First-principles data

Within vdW-DF, substitutional lanthanum on the barium site in antiperovskite Ba3SnO (Pm-3m) (x_La = 16.7%) is found to have a theoretical energy gap between occupied and unoccupied states of 0.000 eV.